protactinium indium antimonide Pa₂InSb₃ (P4̄m2, No. 115); r2SCAN+rVV10; Pa 6d PDOS at EF (states/eV/Pa atom): 0.17; Pa 5f PDOS at EF (states/eV/Pa atom): 1.11; In 5s PDOS at EF (states/eV/In atom): 0.019; In 5p PDOS at EF (states/eV/In atom): 0.16; Sb 5s PDOS at EF (states/eV/Sb atom): 0.006; Sb 5p PDOS at EF (states/eV/Sb atom): 0.064
intermetallic Ni₂PtZn₂ (C2/m, No. 12); DFT (r2SCAN); Ni 3d PDOS at EF (states/eV/Ni atom): 1.03; Pt 5d PDOS at EF (states/eV/Pt atom): 0.48; Zn 3d PDOS at EF (states/eV/Zn atom): 0.013
lithium platinum silicide Li₃Pt₂Si (I4₁/amd, No. 141); DFT (r2SCAN); Pt 5d PDOS at EF (states/eV/Pt atom): 0.19; Si 3p PDOS at EF (states/eV/Si atom): 0.43
intermetallic EuGdMg₂ (P4/mmm, No. 123); DFT (r2SCAN); Eu 5d PDOS at EF (states/eV/Eu atom): 0.93; Eu 4f PDOS at EF (states/eV/Eu atom): 0.48; Gd 5d PDOS at EF (states/eV/Gd atom): 1.38; Gd 4f PDOS at EF (states/eV/Gd atom): 0.030
intermetallic MnFe (P4/nmm, No. 129); DFT (r2SCAN); Mn 3d PDOS at EF (states/eV/Mn atom): 0.42; Fe 3d PDOS at EF (states/eV/Fe atom): 0.52
Ca₄GeSb (P4/mmm, No. 123); DFT (r2SCAN); Ca 3d PDOS at EF (states/eV/Ca atom): 0.55; Ge 4s PDOS at EF (states/eV/Ge atom): 0.008; Ge 4p PDOS at EF (states/eV/Ge atom): 0.070; Sb 5s PDOS at EF (states/eV/Sb atom): 0.006; Sb 5p PDOS at EF (states/eV/Sb atom): 0.021
Ba₃OSb (Pm3̄m, No. 221); r2SCAN+rVV10; Ba 5d PDOS at EF (states/eV/Ba atom): 0.78; Sb 5s PDOS at EF (states/eV/Sb atom): 0.008; Sb 5p PDOS at EF (states/eV/Sb atom): 0.085; O 2p PDOS at EF (states/eV/O atom): 0.015
V12Ge3Sb (Pmmm); DFT (r2SCAN); V 3d PDOS at EF (states/eV/V atom): 1.44; Ge 4s PDOS at EF (states/eV/Ge atom): 0.013; Ge 4p PDOS at EF (states/eV/Ge atom): 0.15; Sb 5s PDOS at EF (states/eV/Sb atom): 0.010; Sb 5p PDOS at EF (states/eV/Sb atom): 0.087